Computed values

HSE06@PBE predicts that Mg2Cd2Se3Te [Cm] has a theoretical direct band gap of 1.741 eV.
hybrid DFT (HSE06) predicts that SnSiO4 [C2] has a theoretical direct band gap of 4.880 eV.
WC gives Ta3VO10 [Pm] (at 9 GPa) a theoretical direct band gap of 1.845 eV.
DFT-PBE gives Hf2ZrTiO8 [Pmm2] a theoretical direct band gap of 2.294 eV.